Computed values

| Compound | Space group | Theory | Calculated energy band gap [eV] |
|---|---|---|---|
| C11H14BrNO3 | P21 | hybrid DFT (HSE06) | 5.73 |
| mercury cadmium chloride (HgCdCl2) | R-3m, no. 166 | hybrid DFT (HSE06) | 1.73 |